MnSn4Te5 (I4) / revTPSS / total magnetic moment per atom 0.50 μ_B/atom